Calculated properties

formula  symmetry  system  method  remark  result
Ta2VO6  P42/mnm  Te substituting for Ta, 1 in 8  DFT (r2SCAN)  not the ground state  length of lattice vector a 4.760 Å; lattice parameter c 9.257 Å; average of the 6 shortest interatomic distances from the doping site 2.148 Å; change in cell volume per atom 1.088 %
Ca2Zn4Ga3Si  P-4m2  In substituting for Zn (site 3 of 3), 1 in 12  HISS  -  D(E) averaged from about 0.4 eV below to about 0.4 eV above E_F 0.238 states/eV per atom
monoclinic Co2AsO4Cl  P21/m  Mo replacing As (Mo_As), on 1 of 4 sublattice sites  HISS  -  calculated maximum gap around the Fermi energy 2.516 eV; calculated energy separation between the highest filled and lowest empty states 2.394 eV; total spin moment m_s of the cell 23 Bohr magnetons; largest local magnetic moment (spin contribution) 2.688 Bohr magnetons
tetragonal La2NTe  P4/nmm  (100)-oriented surface, thickness t = 9.4 Å  r2SCAN+D3(BJ)  doubtful: it includes the strain energy of another functional's geometry  γ_surf 0.84 J/m2
monoclinic IrAlO4  P21/c  -  DFT-PBEsol  -  enthalpy of formation -1.79 eV atom⁻¹
trigonal Hf2TaC2N  P3m1  neutral N-on-C antisite defect (N_C) (next to 3 Hf and 3 Ta), 54-atom host supercell  DFT-PBEsol  -  D(E) averaged from about 0.4 eV below to about 0.4 eV above E_F 0.276 states/eV per atom
monoclinic HgC4N2H4Br2  C2/m  neutral Br-site vacancy (V_Br), 26-atom host supercell  HSE06+D3  -  mean outward NN displacement Δr around the defect -0.031 Å; largest host-atom relaxation distance 0.499 Å
TlSnBr3  Cmcm  Cl substituting for Br (4-fold site), 1 in 18  DFT (LDA)  -  substitution energy E_sub -0.14 eV